Computed values

RuOF3 adsorbed on Ru(0001) was studied in rev-vdW-DF2, where its shortest bond from adsorbate Ru to surface Ru equals 2.46 Å, its shortest bond from adsorbate F to surface Ru equals 2.14 Å, its shortest bond from adsorbate O to surface Ru equals 1.92 Å, its longest Ru-F bond length within the adsorbate equals 2.03 Å and its Ru-O bond length within the adsorbate equals 1.84 Å.